Crystal, Case, Theory, Remark, Quadrupole coupling C_Q of ⁷¹Ga [MHz]
low-density a-InGaZnO4 model with ρ = 4.75 g·cm⁻³, "Ga atom (bonded to 4 O; 3.67 Å from the defect) (the higher in coupling of 2 such) at an O vacancy holding one H (charge +1; as H on metal; the missing O was bonded to 2 In, 1 Ga and 1 Zn; nearest metals Ga at 2.0 Å, In at 2.0 Å, In at 2.5 Å, Zn at 2.8 Å and Zn at 3.5 Å)", LAK on r²SCAN geometries, such values missed their lab check; a learned potential made the glass, 21.0